Computed values

crystal; functional; remark; result
loss of one O atom from adsorbed MoO2Br to the Mo(111) surface, leaving MoOBr* and O*; RPBE//rev-vdW-DF2; -; activation energy from the adsorbed reactant 0.69 eV
elementary step Ru(CH2C(CH)CH2)(CO)3* → Ru(CO)3* + CH2C(CH)CH2* over the Ru(0001) slab; optB88-vdW//rev-vdW-DF2; "the same calculation in rev-vdW-DF2 missed its lab check; a ligand is bound by another atom than usual; only an estimate, as no saddle converged"; activation energy from the adsorbed reactant 0.41 eV
RuCl* dissociation to Ru* and Cl* on the Al-terminated RuAl(100) surface; optB88-vdW//rev-vdW-DF2; the same calculation in rev-vdW-DF2 missed its lab check; activation energy from the adsorbed reactant 0.53 eV
reaction Rh(CH2CHCHCH2)(Cp)* → Rh(Cp)* + CH2CHCHCH2* on Rh(211); RPBE//rev-vdW-DF2; DFT didn't follow the whole path; "activation energy from the adsorbed reactant 0.06 eV; transition-state energy relative to the gas-phase reactant -1.20 eV"